DFT results

Compound; System; Functional; Remark; EB(C 1s) (adsorbate-free surface E_vac = 0, calibrated to one experimental line) [eV]
amorphous HfO2 surface at a coverage of 6.7 OH per nm²; "C atom (in C4H10AlO; bonded to 3 H and Al) of the adsorbed product of the step O-H* + AlMe2(OiPr) → O-AlMe(OiPr)* + CH4, adsorbed at an areal density of 0.84/nm²"; HSE06 ΔSCF on r2SCAN+rVV10 geometries; "its lab check passed, but had no case like this; one small patch, and a learned potential made the glass; the product may have lower forms"; 288.24
(101) surface of α-cristobalite SiO2 bearing 2.4 trimethylsiloxy and 2.4 OH groups per square nanometer; "surface C atom (bonded to 3 H, and to C of the adsorbate; 1.3 Å below the adsorbate-free surface's top heavy atom) beside reacted C2H2 (turned into C3H5 (with CH3 from the slab, on Si)), adsorbed at an areal density of 0.61/nm²"; PBEsol ΔSCF on r2SCAN+rVV10 geometries; "its lab check passed, but had no case like this; one of several forms of this termination; other products may be lower"; 289.30